B2GP-PLYP-D3(BJ)//ωB97X-D3(BJ) gives the PF3 + O⁻ channel of DEA to gaseous POF3 (remark: not checked against measurements) a thermochemical threshold energy at 0 K of 4.13 eV.

rev-vdW-DF2 predicts that pseudomorphic Os/Al(110) (remark: the same calculation in r2SCAN+rVV10 missed its lab check on wetting; the first layer mixes with or tears the substrate; includes a change of the substrate itself) has an energy per atom to add monolayer 1 from the unstrained bulk metal (negative if it wets) of -0.14 eV, a change in surface energy from the first monolayer, against the bulk metal of -0.19 J/m² and a binding energy per atom of the first monolayer against free atoms (positive if bound) of 8.85 eV.

rev-vdW-DF2 gives CH2NC(CH3)NC adsorbed on the Ru (10-15) facet (remark: this method missed its lab check) a formation energy (against CH4(g), NH3(g) and H2(g)) of 3.40 eV.

ωB97M-V//r2SCAN+rVV10 predicts that the reaction Mg(hfac)* + F* → Mg vacancy + MgF(hfac)(g) at a top Mg atom (originally bonded to 5 F) on MgF2(110) (in-plane supercell area: 1.58 nm2) (remark: not checked against measurements) has a desorption energy of the etch product of 5.74 eV.

LAK on r2SCAN geometries predicts that an O atom (bonded to 2 Ga and 1 Zn; 3.07 Å from the defect) at an O vacancy (charge 0; the missing O was bonded to 1 In and 3 Ga; nearest metals Ga at 1.4 Å, Ga at 1.5 Å, Ga at 2.4 Å, In at 2.4 Å and Ga at 3.2 Å) in amorphous indium gallium zinc oxide with an atomic ratio of In:Ga:Zn = 1:3:2 (remark: such values missed their lab check; a learned potential made the glass; the sign means little, as η is near 1) has a quadrupole coupling C_Q of ¹⁷O of -3.98 MHz.

DFT (PBEsol) gives the band of the twist of SiH2 bonded to I and N (mixed with the bend of NH bonded to two Si; skeletal bend at SiH2 bonded to I and N; one mode per cell) at the reacting site after the step N-H* + SiH2I2 → N-SiH2I* + HI on β-Si3N4(0001) surface terminated with 6.0 NH2 and 6.0 NH per nm² (slab model with a cell area of 1.5 nm²) (remark: not checked against measurements; the product may have lower forms) an infrared intensity (per cell, field normal to the surface) of 58 km/mol.

PBE0-D3(BJ)//ωB97X-D3(BJ) predicts that the gas-phase dissociative ionization e⁻ + WCl2Br2 → WClBr2 + Cl⁺ + 2 e⁻ (remark: not checked against measurements) has a thermochemical threshold energy at 0 K of 16.86 eV.

HSE06 on r2SCAN geometries predicts that a Zn atom (neighbours O at 1.93, 1.97 and 2.01 Å; nearest metal Zn at 2.78 Å; 1.67 Å from the defect) with the most spin in its sphere at an O vacancy (charge +1; the missing O was bonded to 1 In and 2 Zn; nearest metals Zn at 1.7 Å, Zn at 1.9 Å, In at 2.1 Å, Zn at 3.4 Å and Zn at 3.5 Å) in amorphous In-Zn-O with In:Zn = 1:1 (remark: a learned potential made the glass; this form is never the stable one in HSE06) has a net s spin on the atom (in its PAW sphere) of 0.054 electrons, a net p spin on the atom (in its PAW sphere) of 0.056 electrons and a net d spin on the atom (in its PAW sphere) of 0.000 electrons.

r2SCAN meta-GGA predicts that Al-terminated D513 Ni2Al3(0001) with a flat, clean surface (as-cut spacing of 1.00 Å from the top layer to the (Ni) layer below, primitive surface cell) has a relaxation of the top interlayer spacing (negative if it contracts) of -9.6 %.

r2SCAN+rVV10 predicts that polar orthorhombic (Pca21) HfO2 with Al on 12.5% of the cation sites, Ge on 6.25% of the cation sites and compensating vacancies on 3.12% of the O sites (stress-free, one quasi-random Hf26Al4Ge2O62 cell, single domain, axis 1 the long one and 3 along the polarization as counted from fluorite) (remark: not checked against measurements; the polar phase is strongly distorted) has an elastic constant C11 of 278 GPa, an elastic constant C22 of 377 GPa, an elastic constant C33 of 373 GPa, an elastic constant C23 of 132 GPa, an elastic constant C13 of 88 GPa and an elastic constant C12 of 122 GPa.

HSE06 ΔSCF on r2SCAN geometries predicts that F at an interstitial site complexed with H at an interstitial site in gallium mononitride (GaN) (charge 0, atom: Ga with 3 N at 1.91 to 1.93 Å and 1 F at 1.94 Å, 1.9 Å from the defect) (remark: such values missed their lab check, which had only other elements) has a core-level Ga 2p binding-energy shift (relative to the perfect crystal) of 0.66 eV.

r2SCAN+rVV10 predicts that Bi-doped tetragonal (P42/nmc) Hf0.5Zr0.5O2 with Bi on 18.8% of cation sites and compensating vacancies on 4.69% of O sites (unstressed, disorder represented by a single Hf13Zr13Bi6O61 quasirandom cell) (remark: this method missed its lab check; the tetragonal cell is distorted, and is tetragonal only on average) has an energy relative to the polar Pca21 phase of -23.0 meV per formula unit.